Calculated properties

- aminated monoclinic HfO2(001), with 3.8 bridging NH2 and 3.8 bridging OH per nm², surface O atom (bonded to 2 Hf, and to Hf of the adsorbate; 0.4 Å below the adsorbate-free surface's top heavy atom) beside the adsorbed product of the step N-H* + HfCl4 → N-HfCl3* + HCl, coverage 0.95 per nm²: r²SCAN on r²SCAN+rVV10 geometries (remark: the surface is metastable, as it has a lower form; the product may have lower forms) Bader charge on O in the ground state -1.30 e, O Bader charge (core-hole state, incl. hole charge) -0.80 e
- dried amorphous SiO2, with strained, exposed Si and 1.4 free OH per nm², surface O atom (bonded to H and Si; donating an H bond to O; 1.2 Å below the adsorbate-free surface's top heavy atom) beside reacted H2O (split into OH (on Si) and H (on O)), coverage 0.69 per nm²: r²SCAN on r²SCAN+rVV10 geometries (remark: one small patch, and a learned potential made the glass; the surface is metastable, as it has a lower form; other products may be lower) Bader charge on O in the ground state -1.51 e, O Bader charge (core-hole state, incl. hole charge) -0.86 e
- hydroxylated α-Al$_{2}$O$_{3}$(0001) (15.3 bridging OH/nm²), surface O atom (bonded to H and 2 Al, and to Hf of the adsorbate; donating 2 H bonds to O; 0.2 Å above the adsorbate-free surface's top heavy atom) beside intact adsorbed Hf(OiPr)4, areal coverage of 0.73 per square nanometer: r²SCAN on r²SCAN+rVV10 geometries Bader charge on O in the ground state -1.49 e, O Bader charge (core-hole state, incl. hole charge) -0.95 e